When a neutral rhenium-on-tungsten antisite defect in Mo1 Re1 S8 W2 (#44) (simulation box of 24 atoms) is calculated with r2SCAN+SOC (remark: doubtful: the cells may differ in a second way, such as a distortion that only some of them made, so their differences needn't come from the stated change), the D(E) averaged from about 0.4 eV below to about 0.4 eV above E_F is 0.366 states/eV per atom.

When a tungsten substitutional on niobium (site 2 of 2) in Hf1 Mo3 N6 Nb2 (#149) (sublattice concentration 1/6) is calculated with LAK, the D(E) averaged from about 0.4 eV below to about 0.4 eV above E_F is 0.382 states/eV per atom.

When a phosphorus substitutional on oxygen (site 1 of 2) in O3 Ti2 (#71) (sublattice concentration 1/27) is calculated with GFN1-xTB (tight binding), the D(E) averaged from about 0.4 eV below to about 0.4 eV above E_F is 1.380 states/eV per atom.

We ran HSE06 on BaAu3Bi3 (P63/m) and found that its D(E) averaged from about 0.4 eV below to about 0.4 eV above E_F is 0.300 states/eV per atom.

When a bismuth substitutional on tantalum in Mo1 S4 Ta1 (#160) (sublattice concentration 1/4) is calculated with vdW-DF3-opt1, the D(E) averaged from about 0.4 eV below to about 0.4 eV above E_F is 0.221 states/eV per atom.

When a neutral zirconium vacancy (14-fold site) in Bi2 Pd1 Zr6 (#157) (simulation box of 27 atoms) is calculated with optB88-vdW, the D(E) averaged from about 0.4 eV below to about 0.4 eV above E_F is 0.920 states/eV per atom.

When a nickel substitutional on cobalt in C1 Co2 Fe1 Sc1 (#123) (sublattice concentration 1/12) is calculated with GGA-PBEsol, the D(E) averaged from about 0.4 eV below to about 0.4 eV above E_F is 0.664 states/eV per atom, the spin polarisation in the vicinity of the Fermi level is -22.68 %, the net spin magnetic moment per cell is 4.975 μB and the max. atomic spin moment m_s is 0.471 μB.

We ran BEEF-vdW on Ag1 Cu4 In3 Pd2 Sn2 (#8) and found that its D(E) averaged from about 0.4 eV below to about 0.4 eV above E_F is 0.373 states/eV per atom.